When LiCa3Ni4H12 (space group Im-3m) is calculated with r²SCAN, the total magnetic moment per atom is 0.00 Bohr magnetons per atom.

We ran r²SCAN on ZnAlSiN3 (space group Cm, No. 8) and found that its total magnetic moment per atom is 0.00 Bohr magnetons per atom.

We ran r2SCAN+rVV10 on nitric acid monohydrate (space group R3, No. 146) and found that its total magnetic moment per atom is 0.00 Bohr magnetons per atom.

When ScBC (space group P63/mmc) is calculated with r²SCAN, the total magnetic moment per atom is 0.00 Bohr magnetons per atom.

When Ca3Y3Bi2Te4 (space group P-3m1, No. 164) is calculated with rev-vdW-DF2, the total magnetic moment per atom is 0.00 Bohr magnetons per atom.

We ran HSE06 on Rb2AgSbTe4 (space group I-42m) and found that its total magnetic moment per atom is 0.00 Bohr magnetons per atom.

When Mg13GeO12 (space group R-3m) is calculated with PBEsol, the total magnetic moment per atom is 0.00 Bohr magnetons per atom.

We ran r2SCAN+rVV10 on sodium trisulfide (space group Cmcm, No. 63) and found that its total magnetic moment per atom is 0.00 Bohr magnetons per atom.

We ran PBEsol on La2Y (space group P63/mcm, No. 193) and found that its total magnetic moment per atom is 0.00 Bohr magnetons per atom.

We ran r2SCAN+rVV10 on Tb2MnVO8 (space group I-4m2) (remark: 4f moments left out; the magnetic order is undecided) and found that its total magnetic moment per atom is 0.17 Bohr magnetons per atom.

When SrAlSn (space group P-3m1) is calculated with r²SCAN, the total magnetic moment per atom is 0.00 Bohr magnetons per atom.

We ran HSE06 on MnAl4As4Se (space group R3m) and found that its total magnetic moment per atom is 0.00 Bohr magnetons per atom.

When Nb2AsSe (space group P-6m2) is calculated with r2SCAN+rVV10, the total magnetic moment per atom is 0.00 Bohr magnetons per atom.

We ran HSE06+D3 on Li2Mg2S3 (space group Imm2) and found that its total magnetic moment per atom is 0.00 Bohr magnetons per atom.

When TlGdTi2O6 (space group Pmc21, No. 26) is calculated with r²SCAN (remark: the magnetic order is undecided), the total magnetic moment per atom is 0.00 Bohr magnetons per atom.

We ran PBEsol on ScGaSi (space group Cmcm, No. 63) and found that its total magnetic moment per atom is 0.00 Bohr magnetons per atom.

When ScTi4N4 (space group I4/m) is calculated with r²SCAN, the total magnetic moment per atom is 0.00 Bohr magnetons per atom.

We ran HSE06 on KNa8V3O3S9 (space group P21, No. 4) and found that its total magnetic moment per atom is 0.00 Bohr magnetons per atom.

We ran r2SCAN+rVV10 on KCdInSe3 (space group Cc) and found that its total magnetic moment per atom is 0.00 Bohr magnetons per atom.

When ScHfOsIr (space group F-43m, No. 216) is calculated with r²SCAN, the total magnetic moment per atom is 0.00 Bohr magnetons per atom.

We ran r2SCAN+rVV10 on Ba4Sr7GaSb9 (space group Iba2, No. 45) and found that its total magnetic moment per atom is 0.00 Bohr magnetons per atom.

We ran r2SCAN+rVV10 on TiSnO3 (space group R3m, No. 160) and found that its total magnetic moment per atom is 0.00 Bohr magnetons per atom.

We ran r²SCAN on aluminum tetraoxycarbide (space group Cmc21, No. 36) and found that its total magnetic moment per atom is 0.00 Bohr magnetons per atom.

When Cu7Zn2Al (space group Amm2, No. 38) is calculated with r²SCAN, the total magnetic moment per atom is 0.00 Bohr magnetons per atom.